pristine (001) facet of C54-type TiSi2, surface Ti atom (bonded to 9 Si, and to N of the adsorbate; 2.1 Å below the adsorbate-free surface's top heavy atom) beside reacted NF3 (split into N (on Si and Ti), F (on Si) and 2 × F (on Ti)), adsorbed at an areal density of 0.64/nm² by r2SCAN on r2SCAN+rVV10 geometries (remark: the thin slab distorts; the surface is metastable, as it has a lower form; other products may be lower) → Bader effective charge of titanium in the ground state 1.31 e, QTAIM charge of Ti in the presence of the core hole, including the hole's charge 0.90 e